Calculated properties

GGA-PBE predicts that rhombohedral LiAg2HS2 in R3m, No. 160 has a net moment of 0.00 μB/atom.
GGA-PBEsol gives tetragonal Sr2ScAsO6 in I4/m, No. 87 a net moment of 0.00 μB/atom.
r2SCAN+rVV10 predicts that RbTaB6O12 in R-3 has a net moment of 0.00 μB/atom.
r2SCAN+rVV10 predicts that rhombohedral TlAsO3 in R-3, No. 148 has a net moment of 0.00 μB/atom.
r²SCAN gives monoclinic AgAuPb3Bi in C2, No. 5 a net moment of 0.00 μB/atom.
r²SCAN predicts that MgNiGa2 in Cmcm has a net moment of 0.00 μB/atom.
r2SCAN+D3 predicts that monoclinic Y(NH2)3 in P2_1/c, No. 14 has a net moment of 0.00 μB/atom.
r²SCAN predicts that rhombohedral ScZrB2 in R3m, No. 160 has a net moment of 0.00 μB/atom.
r2SCAN+rVV10 gives monoclinic YBiAl2Se6 in Pm, No. 6 a net moment of 0.00 μB/atom.
r2SCAN+rVV10 predicts that tetragonal TiTa4W in P4/mmm, No. 123 has a net moment of 0.00 μB/atom.
r²SCAN predicts that cubic LiZr2Pb in Fm-3m, No. 225 has a net moment of 0.00 μB/atom.
HSE06 gives tetragonal HgTh2N2Se2 in P4_2/nmc, No. 137 a net moment of 0.00 μB/atom.